Calculated properties

1. AlBNP (space group P3m1, trigonal): DFT-LDA density of states within about 0.2 eV of the Fermi energy 0.209 states/eV per atom
2. ZrNbN2 (space group P-6m2): GGA-PBE density of states within about 0.2 eV of the Fermi energy 0.380 states/eV per atom, mean magnitude of the group velocity on the Fermi surface 4.282 10⁵ m/s
3. Pt₃Se₄Te₂, two-dimensional structure, +1% equibiaxial in-plane strain: GGA-PBE density of states within about 0.2 eV of the Fermi energy 0.273 states/eV per atom
4. α-molybdenum disilicide (space group I4/mmm, tetragonal), at 16 GPa: GGA-PBE density of states within about 0.2 eV of the Fermi energy 0.082 states/eV per atom
5. WMoN₂Br₂ (space group P6̄m2, hexagonal), at 20 GPa: r2SCAN meta-GGA density of states within about 0.2 eV of the Fermi energy 0.562 states/eV per atom
6. AlB₃N₃As (space group P3m1, trigonal), at 2 GPa: r²SCAN+rVV10 density of states within about 0.2 eV of the Fermi energy 0.198 states/eV per atom
7. Pb₂ZnTe₃ (space group I4/mmm, tetragonal), at 0.5 GPa: GGA-PBE (remark: doubtful) density of states within about 0.2 eV of the Fermi energy 0.086 states/eV per atom
8. TaBSn₂ (space group P3m1, trigonal): r2SCAN meta-GGA density of states within about 0.2 eV of the Fermi energy 0.183 states/eV per atom, mean magnitude of the group velocity on the Fermi surface 3.087 10⁵ m/s
9. FeCo (space group Pm-3m): GGA-PBEsol density of states within about 0.2 eV of the Fermi energy 0.740 states/eV per atom, spin polarization near the Fermi level -65.66 %, maximum site-projected spin moment 2.683 Bohr magnetons; vs experimental value: ordered moment = 2.9 μB (for Fe)
10. PtCo3GeSi3 (space group R3): GGA-PBEsol density of states within about 0.2 eV of the Fermi energy 0.442 states/eV per atom
11. ScBN₂ (space group Pmmn, orthorhombic): rev-vdW-DF2 density of states within about 0.2 eV of the Fermi energy 0.163 states/eV per atom
12. Bi2RuFeO6 (space group R3): GGA-PBEsol density of states within about 0.2 eV of the Fermi energy 0.675 states/eV per atom, spin polarization near the Fermi level 21.64 %, maximum site-projected spin moment 3.599 Bohr magnetons
13. Ga3AlN2AsP (space group Cm), +1.5% biaxial strain in the (010) plane: r2SCAN meta-GGA density of states within about 0.2 eV of the Fermi energy 0.077 states/eV per atom
14. VNbO₄ (space group Cmmm, orthorhombic): AM05 density of states within about 0.2 eV of the Fermi energy 0.615 states/eV per atom, spin polarization near the Fermi level 84.84 %, maximum site-projected spin moment 1.556 Bohr magnetons
15. Ti₂CGa MAX phase: SCAN density of states within about 0.2 eV of the Fermi energy 0.319 states/eV per atom
16. HAsTe₃ (space group R3̄, rhombohedral), at 1 GPa: DFT-LDA density of states within about 0.2 eV of the Fermi energy 0.454 states/eV per atom
17. SnCd₃Se₂Te₂ (space group P4mm, tetragonal): rev-vdW-DF2 density of states within about 0.2 eV of the Fermi energy 0.270 states/eV per atom
18. Co2OS (space group P-6m2), at 10 GPa: rSCAN (remark: doubtful) density of states within about 0.2 eV of the Fermi energy 0.420 states/eV per atom
19. PbSi3C2Ge2 (space group Cmm2), -2% uniaxial strain along [001]: GFN1-xTB (tight binding) density of states within about 0.2 eV of the Fermi energy 0.269 states/eV per atom, energy relative to the unstrained structure 2.566 meV atom⁻¹, uniaxial stress σ (positive in tension) -2.162 GPa
20. Hf₃CN₂ (space group P3̄m1, trigonal), (0001) plane strained biaxially by -1.6%: GGA-PBEsol density of states within about 0.2 eV of the Fermi energy 0.266 states/eV per atom
21. Cd₄ZnO₅ (space group I4/m, tetragonal): revPBE (remark: doubtful) density of states within about 0.2 eV of the Fermi energy 0.031 states/eV per atom
22. Pt₃Al₄ (space group C2/m, monoclinic), fixed Ni₃Al₄ cell: GGA-PBE density of states within about 0.2 eV of the Fermi energy 0.308 states/eV per atom
23. B2 ruthenium aluminide: GGA-PBEsol density of states within about 0.2 eV of the Fermi energy 0.773 states/eV per atom, mean magnitude of the group velocity on the Fermi surface 5.696 10⁵ m/s, polarization-averaged intraband plasma energy 7.861 eV, directionally averaged resistivity–mean free path product 5.535 10⁻¹⁶ Ω m²
24. WMoTe₄, two-dimensional structure: GGA-PBE density of states within about 0.2 eV of the Fermi energy 0.190 states/eV per atom